Calculated properties

With r2SCAN+U, we obtain for Na$_{4}$Ni$_{3}$Sb$_{2}$O$_{10}$ (#12) (remark: the magnetic order is undecided) a maximum magnetic moment on an individual atom of 1.69 μ_B, a μ$_{0M}$ of 0.32 T and an energy gain of the FM state over the most stable alternative spin configuration of 0.0 meV per magnetic atom.

With r2SCAN+U, we obtain for lithium nickel iron oxide (LiNi$_{3}$FeO$_{5}$) (#8) a maximum magnetic moment on an individual atom of 3.92 μ_B, a μ$_{0M}$ of 0.00 T and an energy gain of the FM state over the most stable alternative spin configuration of -91.5 meV per magnetic atom.

With r2SCAN+U, we obtain for lead tungsten technetium oxide (Pb$_{3}$W$_{2}$Tc$_{2}$O$_{13}$) (#1) a maximum magnetic moment on an individual atom of 1.51 μ_B, a μ$_{0M}$ of 0.00 T and an energy gain of the FM state over the most stable alternative spin configuration of -63 meV per magnetic atom.

With r2SCAN, we obtain for B2 ScMg (#221) a maximum magnetic moment on an individual atom of 0.13 μ_B and a Fermi-level spin polarization magnitude of 1 %.

With r2SCAN, we obtain for the Sc-Ti-Co compound Sc$_{3}$TiCo$_{2}$ (#227) a maximum magnetic moment on an individual atom of 0.85 μ_B, a μ$_{0M}$ of 0.00 T and a Fermi-level spin polarization magnitude of 0.0 %.

With r2SCAN, we obtain for the Np-Pt-Al compound NpPt$_{15}$Al$_{4}$ (#156) a maximum magnetic moment on an individual atom of 2.79 μ_B and a Fermi-level spin polarization magnitude of 0.0 %.

Calculations on nickel niobium oxide (NiNb$_{2}$O$_{6}$) (#60) with r2SCAN+U (remark: the magnetic order is undecided) yield a maximum magnetic moment on an individual atom of 1.70 μ_B, a μ$_{0M}$ of 0.23 T and an energy gain of the FM state over the most stable alternative spin configuration of 0.0 meV per magnetic atom.

With r2SCAN+D4, we obtain for NbTe2 (P-3m1) a maximum magnetic moment on an individual atom of 0.16 μ_B, a μ$_{0M}$ of 0.01 T, a Fermi-level spin polarization magnitude of 2 % and an energy gain of the FM state over the most stable alternative spin configuration of 0.0 meV per magnetic atom.

Calculations on yttrium silver oxide (Y$_{4}$Ag$_{4}$O$_{9}$) (#8) with r2SCAN yield a maximum magnetic moment on an individual atom of 0.72 μ_B and an energy gain of the FM state over the most stable alternative spin configuration of -27.5 meV per magnetic atom.

With PBE, we obtain for lithium strontium nickel nitride (Li$_{5}$Sr$_{2}$Ni$_{2}$N$_{4}$) (#139) a maximum magnetic moment on an individual atom of 0.79 μ_B, a μ$_{0M}$ of 0.00 T, a Fermi-level spin polarization magnitude of 0.0 % and an energy gain of the FM state over the most stable alternative spin configuration of -8 meV per magnetic atom.

With r2SCAN, we obtain for yttrium manganese silicide (YMnSi) (#62) a maximum magnetic moment on an individual atom of 3.65 μ_B, a μ$_{0M}$ of 0.00 T, a Fermi-level spin polarization magnitude of 0.0 % and an energy gain of the FM state over the most stable alternative spin configuration of -119 meV per magnetic atom.

Calculations on EuTa4N5 (P63/mmc) with r2SCAN yield a maximum magnetic moment on an individual atom of 6.46 μ_B, a μ$_{0M}$ of 0.00 T, a Fermi-level spin polarization magnitude of 0.0 % and an energy gain of the FM state over the most stable alternative spin configuration of 0.0 meV per magnetic atom.